SrCa$_{2}$O$_{3}$ in P-3m1 was studied in an optimally tuned hybrid (PBE-based), where its tuned share of exact exchange at short range equals 27.3 % and its spread of the Wannier function that it's tuned on equals 1.27 Å².
Within r²SCAN, Cu in dilute solid solution in W$_{3}$Mo in Fm-3m is found to have a heat of solution of Cu of 1.39 eV, a heat of solution of Cu at saturation of 1.39 eV, a change of volume by one atom of Cu of -3.1 Å³ and an excess of the heat at saturation over that from the element of 0.00 eV.
Within r²SCAN, PdSnS in P2$_{1}$3 is found to have a shear modulus of 50 GPa and a Young's modulus of 128 GPa.
Within HSE06 with spin-orbit coupling where it matters, at 300 K, stannite Cu2ZnGeS4 in I-42m, #121 is found to have a density-of-states mass of the holes in HSE06 of 1.21 mₑ.
Within r²SCAN, alpha-CaGe$_{2}$ is found to have a density of 4.37 g/cm³, an energy above competing phases of -43 meV/atom, a cohesive energy of 3.84 eV/atom and a states at Fermi level of 0.09 per eV per atom.
A neutral O vacancy in Ba2NiReO6 in Fm-3m (O-rich) was studied in r²SCAN, where its defect formation energy equals 4.70 eV.
ScNb$_{2}$B$_{6}$ in P6/mmm was studied in r2SCAN+rVV10, where its bulk modulus equals 261 GPa.
CuIn$_{2}$AsS$_{2}$ in I-4m2 was studied in HSE, where its theoretical least direct gap equals 0.67 eV.